DFT results

BaGdZn in Pnma / PBE+U / lattice constant a: 7.007 Å / lattice constant b: 5.557 Å / lattice constant c: 10.30 Å
Na2Au2TeSe in P4mm, P = 1.5 GPa / r2SCAN / theoretical band gap: 0.0 eV
Sc2AlIn3N6 in C2/m, [100], [010] shear strain component = +3.38% / PET-OMAD-S (machine-learned potential) / energy relative to the unstrained cell: 4.970 meV/atom / shear stress: 4.126 GPa
WSeTe, two-dimensional (2D) nanosheet, in-plane εxx = εyy = +2% / PBE (remark: doubtful) / electron affinity: 4.2 eV
cooperite (PtS) / HSE06@PBE / theoretical band gap: 1.6 eV; vs experiment: band gap 0.64 eV (tetragonal, B17, polycrystal, thermal gap, p-type)
WMoAgAl5 in P4/mmm / LDA / bulk modulus: 161 GPa
Bi2ZrWO8 in C2, +2.4% biaxial strain in the (010) plane, other dimensions held / PBEsol / mean distance to the nearest neighbour: 2.019 Å / shortest distance from Zr to its first shell of neighbours: 2.028 Å / longest distance from Zr to its first shell of neighbours: 2.290 Å
NaLiNb2O6 in R3, (0001) biaxial strain, ε = -0.8% / PBE / theoretical band gap: 4.0 eV